DFT results

DD-r2SCAN run on zinc-blende InP (space group F-43m), Pt on In's site, net spin 2 μB at charge +1 and 3 μB at charge 0 (remark: the spin is unsure; such barriers missed their lab check, and real ones can be far lower) finished: classical electron-capture energy barrier from the crossing of the configuration-coordinate curves, initial charge +1 = 1.42 eV, Eb (Marcus), electron capture, q = +1 = 2.03 eV, ΔEb for h⁺ capture (Marcus), initial charge state 0 = 0.08 eV
ωB97M-V//ωB97X-D3(BJ) run on metathesis reaction NbH₂Cl₃ + BH₃ → NbH₃Cl₂ + BH₂Cl in the gas phase (remark: not checked against measurements) finished: H(products) − H(reactants) at 298 K = 24.3 kJ mol⁻¹, ΔG_rxn (100 °C, 1 bar) = 21.6 kJ mol⁻¹, ΔG_rxn (200 °C, 1 bar) = 20.5 kJ mol⁻¹, ΔG_rxn (300 °C, 1 bar) = 19.4 kJ mol⁻¹, ΔG_rxn (400 °C, 1 bar) = 18.3 kJ mol⁻¹
RPBE//rev-vdW-DF2 run on Cl loss from adsorbed CoCl₂ to give CoCl* and Cl* on the Al/Co termination of CoAl(110) after preadsorption of 5.5 C₂H₅/nm², cell cross-section 0.91 nm^2 (remark: the saddle has no imaginary mode on a rigid slab; the layer rearranges into a higher form than its reference, and a lower one may exist; the search may have missed a lower arrangement of the layer; the top lies below the separated reactants or products) finished: transition-state energy relative to the gas-phase reactant = -0.22 eV
hybrid DFT (HSE06) run on N-vacancy defect near the interface of pseudomorphically strained Al₀.₅Ga₀.₅N on GaN(0001), Al₀.₅Ga₀.₅N side of interface 1, which is the Ga-polar (0001) face of GaN, 6.1 Å in, 2 Al + 2 Ga nearest neighbours (remark: one site in one model; a metastable level; this method missed its lab check) finished: defect transition level above the valence band of GaN for charge +3 → +2, without lattice relaxation after the transition = 1.68 eV, lattice relaxation energy following the vertical +3 → +2 transition = 1.08 eV, offset ΔQ of the potential energy minima in the configuration coordinate diagram, +3/+2 = 3.7 amu^½ Å
DFT (r2SCAN) run on amorphous InGaZnO4 (cooled at 270 K/ps), Ga atom (bonded to 4 O and 1 H; to 4 O without the defect; 1.80 Å from the defect) at an O vacancy with one H 4.0 Å away (charge +1; as H on metal; the missing O was bonded to 1 In and 2 Zn; the metals nearest to the vacant site are Zn at 1.8 Å, In at 2.2 Å, Zn at 2.3 Å, In at 2.8 Å and Ga at 3.1 Å) (remark: such values missed their lab check; a learned potential made the glass; includes a lasting rearrangement of the glass) finished: quadrupole interaction constant C_Q of the ⁷¹Ga nucleus = -21.5 MHz, asymmetry parameter of the nuclear quadrupole interaction = 0.65
DFT (PBEsol) run on Pt migration along the coincidence-lattice interface of Cu(111) with Si-terminated 3C-SiC(111), 13:9 heterointerface supercell, azimuthal angle 13.9°, misfit strain of -1.4% and -1.4% accommodated in SiC (remark: the same calculation in r2SCAN missed its lab check; an idealized interface) finished: Q along [1̄01] (formation + migration) = 2.24 eV, Q along [12̄1] (formation + migration) = 2.24 eV, minimum activation energy over directions, referenced to bulk diffusion = -0.18 eV, activation energy in the easiest direction minus the bulk value, plus the segregation energy = -0.61 eV
ωB97X-D3(BJ) run on metathesis reaction RuF₅ + Al(C₂H₅)₃ → Ru(C₂H₅)F₄ + Al(C₂H₅)₂F in the gas phase finished: bond length r(Ru–F) (reactant 1, reacting bond) = 1.83 Å, Mayer bond order (MBO) of the reactive Ru–F bond in the first reactant = 0.89, q_Hirshfeld(Ru) in the first reactant = 1.02 e, length of the reacting Al–C bond in the second reactant = 1.96 Å, Mayer bond order of the second reactant's reacting aluminum–carbon bond = 1.03, charge on the aluminum centre in the second reactant by Hirshfeld partitioning = 0.57 e
DFT (r2SCAN) run on monoclinic hafnia (space group P2₁/c), nearest-neighbor Ba_Hf–S_O pair, net charge -2, at the O lattice position having 3 Hf atoms 2.04 to 2.14 Å away finished: Bader charge of one O atom 3.7 Å from the defect center = -1.35 e, Bader charge of one O atom 3.8 Å from the defect center = -1.35 e, Bader charge of one O atom 4.0 Å from the defect center = -1.30 e, Bader charge of one Hf atom 4.0 Å from the defect center = 2.62 e, Bader charge of one O atom 4.4 Å from the defect center = -1.33 e, Bader charge of one O atom 5.4 Å from the defect center = -1.29 e
r2SCAN with semicore states run on gallium zinc oxide (amorphous, 5 Ga per 1 Zn), Ga atom (bonded to 4 O at 1.80 to 1.88 Å) (the lower in coupling of 2 such), defect-free, melt-quenched sample 7 (remark: such values missed their lab check; a learned potential made the glass) finished: quadrupole interaction constant C_Q of the ⁷¹Ga nucleus = -18.7 MHz
r2SCAN+rVV10 run on anatase TiO₂(001) surface hydroxylated with 4.7 singly coordinated (terminal) OH per nm², reaction O-H* + O-Ti(C5H5)(NMe2)2* → (O)2Ti(C5H5)(NMe2)* + HNMe2 (later ligand exchange; following O-H* + TiCp(NMe2)3 → O-Ti(C5H5)(NMe2)2* + HNMe2; the grafted Ti is bonded to one O of the surface), periodic surface cell, 1.28 nm² finished: ZPE(separated products) − ZPE(initial state) = 0.01 eV
DD-r2SCAN run on diamond cubic silicon (space group Fd3̄m), nearest-neighbor B_Si–Feᵢ pair, net magnetization 4 μB (q = +1), 3 μB (q = 0) finished: (+/0) defect level above the top of the valence band = 0.02 eV, (+/0) defect level below the bottom of the conduction band = 1.12 eV
DFT (r2SCAN) run on Ru-site Ga in amorphous Ru₃₇Ta₃₇N₂₆, site average (remark: not checked against measurements; a learned potential made the glass; some hops end in hardly any well; only 1 site gave a value; sites were chosen for an easy hop of the host's atom) finished: energy barrier for hopping into an adjacent Ru vacancy = 0.98 eV
HSE06 on r2SCAN geometries run on amorphous InGaZnO_x (In/Ga/Zn molar ratio 4/1/1), In atom (neighbours O at 2.08, 2.11, 2.11 and 2.24 Å; nearest metal Ga at 2.66 Å; 3.11 Å from the defect) at an O vacancy holding one H (charge 0; as H on metal; the missing O was bonded to 3 In; nearest metals In at 1.9 Å, In at 2.3 Å, In at 2.8 Å, In at 3.1 Å and Ga at 3.1 Å) (remark: a learned potential made the glass; the structure isn't a minimum in HSE06; this form is never the stable one in HSE06) finished: Ns↑ − Ns↓ in the atom's PAW sphere = 0.080 electrons, spin-up minus spin-down p occupancy of the atom's PAW sphere = 0.053 electrons, d-projected spin population within the atomic PAW sphere = 0.015 electrons
B3LYP-D4/C-PCM run on the first intermediate in the aqueous cleavage of the Si-O bond of Si(OH)F2-OH by F⁻ with NH4⁺, 3 further explicit waters, etchant at 1 mol/L, its parts already together, associative path; at this point: adduct finished: distance between the central Si and the leaving O = 1.677 Å
r2SCAN on HSE06 geometries run on cubic gallium(III) arsenide, nearest-neighbor N_As–O_As pair, charge 0, spin 1/2, about Cs symmetry, nucleus: O with 3 Ga at 1.99 to 2.00 Å, part of the defect, 3.26 Å from the atom with the most spin (remark: this charge is never the stable one; in a test radical the isotropic part was over 25% off the all-electron value) finished: isotropic hyperfine interaction with the oxygen-17 nucleus = -55.4 MHz, anisotropic part b of the ¹⁷O hyperfine interaction (A∥ = a_iso + 2b) = -4.81 MHz
ωB97X-D3(BJ) run on transition state of the gas-phase oxidative addition Rh(C2H4)2(acac) + GeH4 → RhH(C2H4)2(GeH3)(acac), singlet path; acac: acetylacetonate finished: absolute value of the imaginary frequency = 105 1/cm, Hirshfeld charge of the first reactant fragment = 0.04 e
hybrid DFT (HSE06) run on Dy2O3 (space group Ia-3), Co on Dy's site, on the 8a site with 6 O neighbours at a mean 2.28 Å finished: shortest Co–O separation, defect charge -1 = 2.18 Å, distance of the Co atom from the lattice site, charge -1 = 0.04 Å, shortest Co–O separation, defect charge -2 = 2.10 Å, distance of the Co atom from the lattice site, charge -2 = 0.66 Å
DFT (r2SCAN) run on titanium (space group P6₃/mmc), point defect Heᵢ, most favorable position, He 3-fold coordinated by Ti (remark: rough, from a coarse k-mesh) finished: relaxation volume ΔV_rel = 7.7 Å3
r2SCAN with semicore states run on amorphous form of Ga₂O₃, O atom (bonded to 3 Ga at 1.85 to 1.95 Å) (the 3rd highest in coupling of 4 such), defect-free, melt-quenched sample 7 (remark: such values missed their lab check; a learned potential made the glass) finished: NQCC C_Q for ¹⁷O = 5.47 MHz
transition-state theory on RPBE with PBEsol's prefactor run on adsorbed Co monomer at a type-B step (triangular microfacet) on Zr(0001) (remark: the same calculation in r2SCAN+rVV10 missed its lab check on barriers; the program warned about an electronic state; functionals disagree on its spin; the slab's magnetism may be an artefact; only a scale, as the barrier is under 3 kT) finished: edge-diffusion jump rate per path along the base of the step at 25 °C = 3.1e+11 s⁻¹, edge-diffusion jump rate per path along the base of the step at 100 °C = 4.7e+11 s⁻¹, edge-diffusion jump rate per path along the base of the step at 250 °C = 7.6e+11 s⁻¹, edge-diffusion jump rate per path along the base of the step at 400 °C = 1e+12 s⁻¹
DFT (r2SCAN) run on amorphous InGaZnO_x (In/Ga/Zn molar ratio 2/1/1), O atom (of a hydroxyl; neighbours Zn at 2.04 Å (which has 4 O), In at 2.19 Å (5 O), In at 2.48 Å (6 O); H at 0.981 Å; 0.98 Å from the defect) at interstitial H (charge -1; as a hydroxyl; nearest metals Zn at 2.6 Å, In at 2.7 Å, In at 3.0 Å, In at 3.1 Å and In at 3.1 Å) (remark: not checked against measurements; a learned potential made the glass; metals trap two of the electrons, and in HSE06 such forms are almost never as stable as charge +1; includes a lasting rearrangement of the glass; without the cell's charged background, about 0.2 eV higher per unit of positive charge; with the core hole its sign may differ) finished: initial-state O 1s core-level binding energy shift relative to the O average in the defect-free film = 0.85 eV, defect-induced initial-state shift in the O 1s binding energy of the same atom = 0.97 eV
r2SCAN on HSE06 geometries run on ordered Hf₀.₅Zr₀.₅O₂ (space group Pc), point defect Co_Hf, polar orthorhombic phase, Hf and Zr in alternate (001) planes, charge 0, spin 5/2, about C1 symmetry, nucleus: O with 1 Co at 1.96 Å and 2 Zr at 2.05 to 2.17 Å, 1.96 Å from the atom with the most spin (remark: a lower, rearranged state exists) finished: CQ(¹⁷O) = -2.91 MHz, site spin magnetisation (Voronoi-cell integration) = 0.225 electrons
LAK ΔSCF on r2SCAN geometries run on MIM structure with a monoclinic HfO₂(010) dielectric, TiN(001) electrodes and 7.5 × 10¹⁴ cm⁻² of excess O, Ti atom (bonded to 3 O at 1.92 to 2.19 Å and 3 N at 2.12 to 2.25 Å; bonded to the added O; 0.4 Å outside the electrode's outer plane) at O on N's site (0.3 Å into the electrode from the electrode's outer plane) in a stack (remark: atoms' shifts narrowly missed their lab check; one small model of the interface) finished: Ti 2p3/2 XPS peak position in binding energy (EF = 0, calibrated to one measured peak) = 456.23 eV, Ti 2p XPS peak shift on the binding-energy scale, measured from the mean position inside the defect-free electrode = 1.21 eV
r2SCAN+rVV10 run on 12-cation-layer free-standing (010) slab of C2/m θ-Al₂O₃, hkl relative to a 11.8 Å × 2.9 Å × 5.6 Å cell, unpassivated (remark: not checked against measurements) finished: interlayer spacing between cation layers 1 and 2 (numbered from the surface, averaged over both faces) = 1.653 Å, interlayer spacing between cation layers 2 and 3 (numbered from the surface, averaged over both faces) = 1.403 Å, interlayer spacing between cation layers 3 and 4 (numbered from the surface, averaged over both faces) = 1.476 Å, interlayer spacing between cation layers 4 and 5 (numbered from the surface, averaged over both faces) = 1.441 Å, interlayer spacing between cation layers 5 and 6 (numbered from the surface, averaged over both faces) = 1.457 Å, interlayer spacing between cation layers 6 and 7 (numbered from the surface, averaged over both faces) = 1.447 Å
DFT (r2SCAN) run on NbN(100) surface without adsorbates, recoil ejection of Nb from the surface, Nb atom 0.35 Å below the topmost atom, with 5 Nb-N bonds to the surface, recoil along the outward surface normal, 0.78 nm² cell, 0 K (remark: not checked against measurements) finished: single-point removal energy of neutral Nb with no geometry optimization = 8.85 eV
PBEsol on HSE06 geometries run on 2H-aluminum nitride, point defect Cr_Al, charge -2, spin 5/2, about C3v symmetry, nucleus: Al with 4 N at 1.82 to 1.92 Å, 3.0 Å from the atom with the most spin, mean of 3 alike finished: e²qQ/h of ²⁷Al = -6.19 MHz, site spin magnetisation (Voronoi-cell integration) = 0.032 electrons
PBE0-D3(BJ)//ωB97X-D3(BJ) run on reactant adduct in the vapor-phase protolysis step Zr(OH)F₃ + H₂O → Zr(OH)₂F₂ + HF, spin-zero state (remark: not checked against measurements) finished: relative enthalpy ΔH at 298 K (isolated reactants taken as zero) = -59.0 kJ mol⁻¹
DFT (r2SCAN) run on hafnium monocarbide (space group Fm3̄m), vacancy-mediated gold diffusion, substitutional on the Hf site, paired with V_Hf (remark: this method missed its lab check; an upper bound; a lower path may be missing) finished: diffusion activation energy at constant vacancy concentration = 1.77 eV
LAK on r2SCAN geometries run on gallium zinc oxide (amorphous, 2 Ga per 1 Zn), Ga atom (with a share of the trapped electrons; neighbours O at 1.87, 1.89 and 1.94 Å; nearest metal Ga at 2.43 Å; 1.31 Å from the defect) at an O vacancy (charge 0; the missing O was bonded to 3 Ga; nearest metals Ga at 1.3 Å, Ga at 1.8 Å, Ga at 2.9 Å, Zn at 3.4 Å and Ga at 3.5 Å) (remark: such values missed their lab check; a learned potential made the glass; includes a lasting rearrangement of the glass; the sign means little, as η is near 1) finished: quadrupole interaction constant C_Q of the ⁷¹Ga nucleus = 20.5 MHz, asymmetry parameter of the nuclear quadrupole interaction = 0.99
hybrid DFT (HSE06) run on dangling bond on a Si atom bonded to three O, with S added, near the interface of SiO₂ on Si(110), 4.3 Å into the a-SiO₂ from interface 2 (remark: one site in one model) finished: net spin polarization N↑ − N↓ in charge state -1 = 0.00 Bohr magnetons, distance from the S atom to its nearest bonded neighbor, Si, in the -1 charge state = 1.973 Å, IAO-based partial atomic charge on S at total charge -1 = -0.76 e
rev-vdW-DF2//r2SCAN+rVV10 run on Ru(101̄0) + 17.4 N/nm² (adsorbed on the bare surface), removal of one surface atom as Ru(g), 0.92 nm^2 surface supercell (remark: not checked against measurements; a rebuilt layer, which a real surface needn't reach; an upper bound; r2SCAN+rVV10's magnetism here may be an artefact) finished: E_rem, lowest value among the sites found, any ligands sourced from the surface = 8.05 eV
PBEsol ΔSCF on r2SCAN geometries run on Mo(110)/m-HfO₂(010)/Mo(110) stack with 5.6 extra O atoms per nm², Mo atom (bonded to 1 H at 1.85 Å and 10 Mo at 2.60 to 3.18 Å; bonded to the added H; in the electrode's outer plane) at H on O's site (1.8 Å into the monoclinic HfO2(010) from the electrode's outer plane) in a stack (remark: atoms' shifts narrowly missed their lab check; one small model of the interface) finished: Mo 3d5/2 XPS peak position in binding energy (EF = 0, calibrated to one measured peak) = 227.85 eV, Mo 3d XPS peak shift on the binding-energy scale, measured from the mean position inside the defect-free electrode = -0.33 eV, initial-state component of the Mo 3d binding-energy shift, referenced to the average peak position inside the electrode in the defect-free structure = -0.24 eV, final-state contribution to the Mo 3d core-level shift relative to the mean line inside the electrode without the defect = -0.09 eV